compound  case  functional  result
Al substituting for one Si atom at a depth of 4.9 Å in Ni/Si-terminated NiSi(111)  axes chosen so that b < a < c  rev-vdW-DF2  perpendicular height of aluminum measured from the outermost atoms of the clean surface -4.87 Å; Al displacement from the ideal lattice site 0.09 Å; Al–Ni NN distance 2.38 Å; Al–Si NN distance 2.69 Å; Bader effective charge of Al 1.77 e; maximum displacement of the host atoms 0.15 Å
Al replacing one Ni atom at a depth of 4.4 Å in Ni-terminated δ-Ni2Si(100)  axes chosen so that b < a < c  rev-vdW-DF2  perpendicular height of aluminum measured from the outermost atoms of the clean surface -4.31 Å; Al displacement from the ideal lattice site 0.27 Å; Al–Ni NN distance 2.41 Å; Al–Si NN distance 2.55 Å; Bader effective charge of Al 1.97 e; maximum displacement of the host atoms 0.21 Å
Si-terminated NbSi2(10-12) with one Nb atom 0.7 Å below the surface replaced by Al  -  rev-vdW-DF2  perpendicular height of aluminum measured from the outermost atoms of the clean surface -0.65 Å; Al displacement from the ideal lattice site 0.19 Å; Al–Si NN distance 2.61 Å; Al–Nb NN distance 3.09 Å; Bader effective charge of Al 1.15 e; maximum displacement of the host atoms 0.93 Å
Al in place of one Ti atom 4.2 Å below the TiN(100) surface  -  rev-vdW-DF2  perpendicular height of aluminum measured from the outermost atoms of the clean surface -4.29 Å; Al displacement from the ideal lattice site 0.05 Å; Al–N NN distance 2.03 Å; Bader effective charge of Al 2.42 e; maximum displacement of the host atoms 0.08 Å